Calculated properties

Within PBE0-D3(BJ) on r2SCAN+rVV10 geometries, the reaction Si-C + NH3 → Si-NH2 + H-C of one molecule with one Si-C bond in H-free a-SiO_xC_y with 9 at.% C (cell composition Si42C10O64) (lowest found in a search over such bonds) (remark: barely checked against measurements; the glass is a bond-switching model; probably about 0.2 eV too low, to judge by coupled cluster on molecules) is found to have a ΔE‡ (relative to the separated gas molecule and glass) of 0.19 eV.
Within r2SCAN-D4//rev-vdW-DF2, the sublimation 1/3 Al3(OMe)3Cl6(s) → AlCCl2H3O(g) (molecular crystal, space group P21/c, 4 formula units per primitive cell) (remark: the same calculation in rev-vdW-DF2 missed its lab check on differences between like compounds) is found to have an electronic energy change on sublimation (no vibrational terms) of 205.8 kJ/mol and a molar sublimation enthalpy Δ_subH_m(298 K) of 199.4 kJ/mol.
Within r2SCAN+rVV10 on rev-vdW-DF2 geometries, an ordered monolayer of the phosphonic acid C10H6F17O3P (R-PO(OH)2 → RPO3* + H2, R = 1H,1H,2H,2H-perfluorodecyl) on clean Mo(110) (3.58 molecules per nm², 1 per cell) (remark: this kind of calculation missed its lab check; such changes were mostly too negative) is found to have a work function change upon coating of -0.18 eV.
Within r2SCAN+rVV10, the reaction O-H* + SiMe3Cl → O-SiMe3* + HCl (first ligand exchange) on a-SiO2 with 4.1 OH/nm² (1.45 nm² cell) (remark: one patch of a glass that a learned potential made; the reference surface relaxed to a lower form) is found to have a r(Si-O), bond formed, in the product geometry of 1.66 angstrom.
Within optB88-vdW//r2SCAN+rVV10, the reaction [C2H3O2]* + WCl5 → Cl* + [C2H3O2]WCl4* at a full inhibitor layer of acetic acid (bound by AcOH → C2H3O2* + ½ H2; 5.6 per nm²) on clean TiN(100) (1.78 nm² cell) (remark: not checked against measurements; an unconfirmed saddle) is found to have a saddle-point energy relative to the isolated reactants of -0.47 eV.
gaseous Nb(SiH3)Cl4 (name: tetrachloro(silyl)niobium) was studied in PBE0-D3(BJ)//ωB97X-D3(BJ) (remark: not checked against measurements), where its ionisation energy (vertical) equals 9.27 eV, its ionization energy (adiabatic, cation rearranged) equals 7.52 eV, its vertical electron affinity (VEA) equals 2.34 eV, its electron affinity (adiabatic) equals 2.77 eV and its vertical photodetachment energy of the anion equals 3.19 eV.
Within a collision-limit estimate on r2SCAN-D4//PBE0-D3(BJ) with Lindemann falloff, the gas-phase reaction Mo(acac)3 → Mo(acac)2 + acac (acac: acetylacetonate) (remark: not checked against measurements) is found to have an upper-limit log10 k (k in s⁻¹) at 300 °C with 100 Pa of N2 as bath gas of -15.3.
oxygen vacancy (V_O) in amorphous indium gallium zinc oxide with In:Ga:Zn = 5:1:3 (mean over sites, Fermi level at the conduction band minimum, against ½O2) was studied in HSE06 (remark: a learned potential made the glass; not checked against measurements; some of its traps are shallow in r2SCAN, and may ionise in a larger cell), where its E^f (q = 0) equals 3.40 eV.
Within PBEsol + Boltzmann transport, LuPdIn [P-62m] (remark: the same calculation in r2SCAN missed its lab check) is found to have a phonon-limited electron mean free path at 295 K along the a axis, calculated as ρλ divided by the phonon-limited resistivity of 3.82 nm, a c-axis electron mean free path at 295 K, ρλ/ρ_ph of 3.71 nm, an a-axis electron mean free path at 295 K (current-weighted average) of 4.92 nm and a current-weighted electron mean free path along the c axis at 295 K of 4.38 nm.
Within PBE0-D3(BJ), the gas-phase reaction HfCp2Cl2 → HfCp2Cl + Cl (remark: not checked against measurements) is found to have a ΔH_rxn at 298 K of 444.1 kJ/mol and a ΔrS at 298 K, 1 bar of 139 J/(mol K).
Within r2SCAN, an O atom (bonded to 2 In and 2 Zn; 3.04 Å from the defect) at an O vacancy holding two H (charge 0; as two H on metals; the missing O was bonded to 2 Ga and 1 Zn; nearest metals Ga at 1.7 Å, Ga at 1.9 Å, Zn at 3.4 Å, In at 3.9 Å and Ga at 4.1 Å) in amorphous InGaZnO4 of low density (5.24 g/cm³) (remark: such values missed their lab check; a learned potential made the glass) is found to have an electric quadrupole coupling constant C_Q of the O-17 nucleus of 3.75 MHz and a quadrupolar asymmetry parameter η_Q of 0.84.
Within ωB97M-V//ωB97X-D3(BJ), the gas-phase dissociative ionization e⁻ + ScCl2(OMe) → ScCl2 + OCH3⁺ (rearranged) + 2 e⁻ (remark: not checked against measurements; unsure, as CCSD(T) disagrees) is found to have a thermodynamic threshold (T = 0 K) of 12.15 eV.
Within HISS, an interstitial O2 molecule in amorphous In-Ga-Zn oxide (In:Ga:Zn = 2:1:1) (at a site beside a void where it rests at charge 0 as a triplet O2 molecule, with O bonded to In at 2.54 Å, In at 2.57 Å, and O bonded to no metal) (remark: a learned potential made the glass; not checked against measurements, and a related check on crystals missed; one site in one model) is found to have a (0/−) level's depth below the conduction band minimum of 1.33 eV.
Within TASK, V_O + 2 H near the a-HfO2/a-InGa3Zn2O8 interface (0.1 Å into the amorphous HfO2 from interface 2) (remark: one site in one model; shallow levels aren't counted; the passivant doesn't stay bonded at the defect; includes a wider rearrangement of the stack) is found to have an energetically favored charge state with the Fermi level at the top of the valence band of amorphous InGa3Zn2O8 of 4 e and a stable charge state at the CBM of amorphous InGa3Zn2O8 of 2 e.
Within transition-state theory on r2SCAN-D4//PBE0-D3(BJ), the gas-phase reaction AsH2(OH) → AsH + H2O (remark: not checked against measurements; the products need a change of spin) is found to have a common logarithm of the unimolecular rate coefficient in the high-pressure limit (s⁻¹), 200 °C of -9.4, a common logarithm of the unimolecular rate coefficient in the high-pressure limit (s⁻¹), 300 °C of -5.4 and a common logarithm of the unimolecular rate coefficient in the high-pressure limit (s⁻¹), 400 °C of -2.6.
Within r2SCAN, an O atom (bonded to 2 In and 1 Ga; 3.77 Å from the defect) at an O vacancy holding one H (charge +1; as H on metal; the missing O was bonded to 2 In and 1 Ga; nearest metals Ga at 1.9 Å, In at 2.0 Å, In at 2.1 Å, Ga at 3.4 Å and In at 3.6 Å) in amorphous InGaO_x (In/Ga = 2/1) (remark: such values missed their lab check; a learned potential made the glass) is found to have an electric quadrupole coupling constant C_Q of the O-17 nucleus of 5.67 MHz and a quadrupolar asymmetry parameter η_Q of 0.71.
the [Al(HO2)(OH)(H2O)4]⁺ cation in water (octahedral, singlet, ligand bound by 1 O, protonated at O; ligand, in any protonation state: peroxide) was studied in B3LYP-D4/C-PCM with 12 explicit outer waters, where its average distance from aluminum to the oxygen donor atoms of the ligand equals 1.884 angstrom, its average Al–O(hydroxide) bond length equals 1.827 angstrom, its mean aluminum–oxygen distance for inner-sphere water ligands equals 1.955 angstrom, its count of donated hydrogen bonds to outer-sphere water equals 8 and its n_HB accepted from outer-shell waters equals 5.
an isolated system of one neutral krypton atom and one neutral technetium atom (lowest electronic state found, relative to the separate atoms) was studied in scalar-relativistic CCSD(T) (remark: not checked against measurements), where its E_int at R = 1.6 Å equals 16.78 eV, its E_int at R = 1.8 Å equals 7.952 eV, its E_int at R = 2.2 Å equals 2.069 eV, its E_int at R = 2.4 Å equals 1.128 eV, its E_int at R = 2.6 Å equals 0.678 eV and its E_int at R = 2.8 Å equals 0.436 eV.
Within r2SCAN+rVV10, Si dangling bond (two Si and one O back bonds) near the interface of HfO2 on Si(001) with a SiO2 interlayer (0.5 Å into the Si from interface 4, the lower (001) face of Si against SiO2, total charge 0, reaction: Si-H + H2S → Si-SH + H2) (remark: one path at one site in one model; the products have a lower arrangement; not checked against measurements) is found to have a reverse activation energy of 1.01 eV and a ΔE_rxn of 0.54 eV.
Within LAK on r2SCAN geometries, an In atom (with a share of the trapped electrons; neighbours O at 2.10, 2.29 and 2.31 Å; nearest metal In at 3.26 Å; 1.68 Å from the defect) at an O vacancy holding one H (charge -1; as H on metal; the missing O was bonded to 1 In, 1 Ga and 1 Zn; nearest metals In at 1.7 Å, In at 2.0 Å, In at 2.3 Å, Zn at 2.3 Å and Zn at 3.7 Å) in amorphous In-Ga-Zn oxide (In:Ga:Zn = 5:1:6) (remark: such values missed their lab check, which had only other elements; a learned potential made the glass; the structure isn't a minimum in HSE06; metals trap two of the electrons, and in HSE06 such forms are almost never as stable as charge +1) is found to have a C_Q(¹¹⁵In) of -272 MHz and a quadrupolar asymmetry parameter η_Q of 0.73.
Within r2SCAN+rVV10//rev-vdW-DF2, the reaction CO2* → CO* + O* on Ni/Si-terminated NiSi(010) (axes b < a < c) (remark: the same calculation in rev-vdW-DF2 missed its lab check) is found to have a forward activation barrier from the adsorbed reactant of 0.64 eV and a TS energy vs. gas-phase reactant of -0.67 eV.
a W/a-HfO2/W metal–insulator–metal (MIM) stack with (110) electrode faces (interface 1) was studied in r2SCAN (remark: one small model of the interface; the same calculation in HSE06 failed its lab check), where its oxide conduction band minimum relative to the Fermi level equals 1.22 eV.
Within r2SCAN, a carbon-for-aluminum substitution (C_Al) in purple plague [Fm-3m] (remark: not checked against measurements) is found to have an E_f − E_f,min for C sites, Au-rich limit bounded by zero native defect formation energy of 1.73 eV, an E_f − E_f,min for C sites, Al-rich limit bounded by zero native defect formation energy of 3.85 eV and a relative formation energy of C (most stable site = 0) at chemical potentials midway between the two limits of 2.46 eV.
CHCC* → CHC* + C* on Ir(211) was studied in RPBE//rev-vdW-DF2, where its forward activation barrier from the adsorbed reactant equals 1.25 eV.